Q: What does r2SCAN+D3(BJ) give for ordered Zn2Sn0.25Ge0.75O4 (#8)?
A: The excess enthalpy over a mechanical mixture of Imma Zn2GeO4 and Imma Zn2SnO4 is 1.521 meV per atom.